First-principles data

At the ωB97M-V/SMD//B3LYP-D4 level, the first intermediate on the neutral-water route for aqueous cleavage of the Si–Ge bond of Si(GeH₃)(OH)₂–GeH₃ (cluster model of SiGe) (4 further explicit waters, in pure water, associative path; at this point: adduct) shows a Wiberg bond order between the central Si and the leaving Ge of 0.76, an intrinsic atomic orbital partial charge on the central silicon atom of 1.25 e and a net atomic charge of the leaving Ge from IAO population analysis of 0.00 e. At the ωB97M-V/SMD//B3LYP-D4 level, the first transition state in the aqueous oxidation of the Si-Ge bond of Si(GeH3)3-GeH3 (a cluster model of SiGe) by H2O2 with NH3 (3 further explicit waters, etchant at 1 mol/L, its parts already together, multistep oxidation; at this point: Si-O forms) shows a Wiberg bond order between the central Si and the leaving Ge of 0.96, an intrinsic atomic orbital partial charge on the central silicon atom of 0.18 e, a net atomic charge of the leaving Ge from IAO population analysis of 0.24 e and a Si-O WBO (bond being formed) of 0.19. At the ωB97M-V/SMD//B3LYP-D4 level, the Si(GeH₃)(OH)F-GeH₃ cluster model of SiGe at the second transition state of silicon–germanium bond scission by OH⁻ in aqueous medium (3 further explicit waters, etchant at 1 mol/L, associative path; at this point: Si-Ge breaks) shows a Wiberg bond order between the central Si and the leaving Ge of 0.26, an intrinsic atomic orbital partial charge on the central silicon atom of 1.51 e and a net atomic charge of the leaving Ge from IAO population analysis of -0.33 e. According to ωB97M-V/SMD//B3LYP-D4, the transition state in the aqueous oxidation of the Si-Ge bond of Si(GeH3)3-GeH3 (a cluster model of SiGe) by H2O2 with HCl (3 further explicit waters, etchant at 1 mol/L, its parts already together, one-step oxidation; at this point: Si-O forms, Ge-O forms, Si-Ge breaks, O-O breaks and 2 H transfers) (remark: probably too high, as this functional overestimates saddles with a long O-O bond) has a Wiberg bond order between the central Si and the leaving Ge of 0.77, an intrinsic atomic orbital partial charge on the central silicon atom of 0.07 e, a net atomic charge of the leaving Ge from IAO population analysis of 0.35 e and a Si-O WBO (bond being formed) of 0.20. According to ωB97M-V/SMD//B3LYP-D4, the first activated complex in the wet oxidation of the Si-Ge bond of SiGe cluster Si(GeH₃)(OH)₂-GeH₃ by H₂O₂ in aqueous solution (4 further explicit waters, etchant at 1 mol/L, multistep oxidation; at this point: Si-O forms and H transfer) has a Wiberg bond order between the central Si and the leaving Ge of 0.87, an intrinsic atomic orbital partial charge on the central silicon atom of 1.15 e, a net atomic charge of the leaving Ge from IAO population analysis of 0.14 e and a Si-O WBO (bond being formed) of 0.38. At the ωB97M-V/SMD//B3LYP-D4 level, aqueous Si(OH)-Ge at a corner of a ten-atom cage cut from silicon and capped with H, as on a (111) face, with Si elsewhere (before the bond indicated by the dash is attacked) shows a Wiberg bond order between the central Si and the leaving Ge of 0.96, an intrinsic atomic orbital partial charge on the central silicon atom of 0.59 e, a net atomic charge of the leaving Ge from IAO population analysis of 0.07 e, an ε_HOMO of -9.025 eV and a lowest unoccupied MO energy (orbital may be spatially diffuse) of 0.227 eV. At the ωB97M-V/SMD//B3LYP-D4 level, the first TS of aqueous HO₂⁻-mediated Si-Ge bond oxidation in the SiGe model cluster SiH₂(GeH₃)-GeH₃ (2 further explicit waters, etchant at 1 mol/L, multistep oxidation; at this point: Si-O forms) shows a Wiberg bond order between the central Si and the leaving Ge of 0.98, an intrinsic atomic orbital partial charge on the central silicon atom of 0.37 e, a net atomic charge of the leaving Ge from IAO population analysis of 0.21 e and a Si-O WBO (bond being formed) of 0.16. At the ωB97M-V/SMD//B3LYP-D4 level, the first intermediate in the aqueous cleavage of the Si-Ge bond of Si(OH)3-Ge(GeH3)3 (a cluster model of SiGe) by water (3 further explicit waters, in pure water, associative path; at this point: adduct) shows a Wiberg bond order between the central Si and the leaving Ge of 0.82, an intrinsic atomic orbital partial charge on the central silicon atom of 1.59 e and a net atomic charge of the leaving Ge from IAO population analysis of -0.24 e. At the ωB97M-V/SMD//B3LYP-D4 level, TS2 for Si–Ge cleavage in SiH₂F-GeH₃ (SiGe cluster model) by F⁻ in water (3 further explicit waters, etchant at 1 mol/L, associative path; at this point: Si-Ge breaks) shows a Wiberg bond order between the central Si and the leaving Ge of 0.28, an intrinsic atomic orbital partial charge on the central silicon atom of 1.40 e and a net atomic charge of the leaving Ge from IAO population analysis of -0.32 e. At the ωB97M-V/SMD//B3LYP-D4 level, the first transition state in the aqueous oxidation of the Si-Ge bond of Si(OH)2-Ge on an edge of a ten-atom cage cut from silicon and capped with H, as on a (100) face, with Si elsewhere (a cluster model of SiGe) by peracetic acid (3 further explicit waters, etchant at 1 mol/L, multistep oxidation; at this point: Si-O forms and H transfer) shows a Wiberg bond order between the central Si and the leaving Ge of 0.81, an intrinsic atomic orbital partial charge on the central silicon atom of 1.20 e, a net atomic charge of the leaving Ge from IAO population analysis of -0.22 e and a Si-O WBO (bond being formed) of 0.23. At the ωB97M-V/SMD//B3LYP-D4 level, the first intermediate in the aqueous cleavage of the Si-Ge bond of Si(GeH3)3-GeH3 (a cluster model of SiGe) by F⁻ with NH4⁺ (3 further explicit waters, etchant at 1 mol/L, its parts already together, associative path; at this point: adduct) shows a Wiberg bond order between the central Si and the leaving Ge of 0.95, an intrinsic atomic orbital partial charge on the central silicon atom of 0.38 e, a net atomic charge of the leaving Ge from IAO population analysis of 0.21 e and a Wiberg bond index (WBI) for the new Si-F bond of 0.29.